{"formula": "gaseous GeCl4(py)", "case": "name: tetrachloro(pyridine)germanium", "xc": "ωB97X-D3(BJ)", "largest chlorine–germanium–nitrogen bond angle [deg]": 177}
{"formula": "gaseous GeCl3(NiPr2)⁻", "case": "doublet, anion of: trichloro(diisopropylamino)germane", "xc": "ωB97X-D3(BJ)", "largest chlorine–germanium–nitrogen bond angle [deg]": 103}